| crystal | system | theory | remark | result |
|---|---|---|---|---|
| Pca2₁ Hf₀.₅Zr₀.₅O₂ with 6.25% Ge on the cation sites | (001) thin film, in-plane biaxial strain -1%, one Hf₁₅Zr₁₅Ge₂O₆₄ quasirandom supercell, homogeneous ferroelectric switching with the path passing through the tetragonal polymorph | r²SCAN | not checked against measurements | switching barrier 37.5 meV per formula unit; energy of the reversed state relative to the start, with the dopants left in place 10.4 meV per formula unit; spontaneous polarization (half the charge switched along c) 46.4 μC/cm² |
| wurtzite Al0.75Sc0.25N with La on 8.33% of the cation sites | (0001) film at 0% biaxial strain, one quasi-random Al32Sc12La4N48 cell, uniform polarization reversal through the layered hexagonal structure | HSE06 on r2SCAN+rVV10 geometries | not checked against measurements | switching barrier 338.0 meV per formula unit |
| polar o-ZrO₂ co-doped on the cation sublattice with Gd (6.25%) and Nb (6.25%) | stress-free, one Zr₂₈Gd₂Nb₂O₆₄ SQS, most favourable unconstrained ferroelectric reversal path identified in a cell of 32 f.u. | PBEsol | not checked against measurements | switching barrier 25.9 meV per formula unit |
| wurtzite GaN with In on 16.7% of the cation sites | stress-free, one quasi-random Ga40In8N48 cell, lowest unconstrained path found for polarization reversal in 48 formula units | PBEsol | not checked against measurements | switching barrier 112.1 meV per formula unit |
| polar Pca2₁ HfO₂ containing Lu on 12.5% of cation sites together with compensating O-site vacancies on 3.12% of O sites | zero external stress, single Hf₂₈Lu₄O₆₂ SQS cell, concerted ferroelectric switching by O migration across the cation layers via Pbcm | LDA | not checked against measurements | switching barrier 201.7 meV per formula unit; energy of the reversed state relative to the start, with the dopants left in place 13.4 meV per formula unit; spontaneous polarization (half the charge switched along c) 70.7 μC/cm² |
| polar orthorhombic (Pca21) HfO2 with Ti on 6.25% of the cation sites | (111) film at -3% biaxial strain, one quasi-random Hf30Ti2O64 cell, lowest unconstrained path found for polarization reversal in 32 formula units | LDA | not checked against measurements; the path passes a structure below both polar states | switching barrier 16.5 meV per formula unit |
| boron-doped wurtzite AlN (4.17% of cation sites) | (0001) film, in-plane biaxial strain +1%, a single quasi-random Al₄₆B₂N₄₈ configuration, best (lowest) unconstrained path found for reversing P in 48 f.u. | LDA | not checked against measurements | switching barrier 83.9 meV per formula unit |
| Ta- and N-doped o-HfO₂ (Pca2₁), Ta on 12.5% of cation sites and N on 6.25% of anion sites | zero external stress, single Hf₂₈Ta₄O₆₀N₄ SQS cell, concerted ferroelectric switching by O migration across the cation layers via Pbcm | HSE06 on r2SCAN+rVV10 geometries | not checked against measurements | switching barrier 174.9 meV per formula unit |
| ZrO₂ in the polar orthorhombic Pca2_1 phase | (001) film, biaxial strain ε = 0%, lowest-lying unconstrained +P to −P path found, 32 f.u. | HSE06 on r2SCAN+rVV10 geometries | not checked against measurements | switching barrier 37.9 meV per formula unit |
| polar o-Hf₀.₅Zr₀.₅O₂ co-doped on the cation sublattice with Lu (12.5%) and Nb (12.5%) | stress-free cell, one SQS of composition Hf₁₂Zr₁₂Lu₄Nb₄O₆₄, uniform +P to -P reversal, polar ↔ spacer layers | HSE06 on r2SCAN+rVV10 geometries | not checked against measurements; may be too low, as this method's own top may lie elsewhere; another path to the same state is lower | switching barrier 25.3 meV per formula unit |
| polar orthorhombic (Pca21) HfO2 with Se on 6.25% of the anion sites | homogeneous switching, Pca2_1 → Pbcm → Pca2_1 with O crossing the cation planes, stress-free Hf₃₂O₆₀Se₄ cell | HSE06 on r2SCAN+rVV10 geometries | not checked against measurements | switching barrier 94.2 meV per formula unit |
| polar Pca2₁ ZrO₂ containing Ba on 3.12% of cation sites together with compensating O-site vacancies on 1.56% of O sites | (111) film, +3% biaxial strain, Zr₃₁BaO₆₃ SQS cell, homogeneous polarization switching with polar and spacer layers interchanged | r2SCAN+rVV10 | not checked against measurements; the band's highest image may be no saddle | switching barrier 24.4 meV per formula unit |
| wurtzite GaN with Zn on 4.17% of the cation sites and Hf on 4.17% of the cation sites | stress-free, one quasi-random Ga44Zn2Hf2N48 cell, lowest unconstrained path found for polarization reversal in 48 formula units | HSE06 on r2SCAN+rVV10 geometries | not checked against measurements | switching barrier 106.3 meV per formula unit |
| Zn and V co-doped wurtzite AlN (33.3% and 16.7% of cation sites, respectively) | stress-free, one Al₂₄Zn₁₆V₈N₄₈ SQS, most favourable unconstrained ferroelectric reversal path identified in a cell of 48 f.u. | LDA | not checked against measurements | switching barrier 49.1 meV per formula unit |
| wurtzite Al0.83Sc0.17N with Lu on 12.5% of the cation sites | stress-free, one quasi-random Al34Sc8Lu6N48 cell, uniform polarization reversal through the layered hexagonal structure | r2SCAN+rVV10 | not checked against measurements | switching barrier 125.4 meV per formula unit; energy of the reversed state relative to the start, with the dopants left in place -0.3 meV per formula unit; spontaneous polarization (half the charge switched along c) 112.0 μC/cm² |
| scandium-doped wurtzite AlN (16.7% of cation sites) | (0001) film, in-plane biaxial strain -1%, a single quasi-random Al₄₀Sc₈N₄₈ configuration, best (lowest) unconstrained path found for reversing P in 48 f.u. | HSE06 on r2SCAN+rVV10 geometries | not checked against measurements | switching barrier 78.8 meV per formula unit |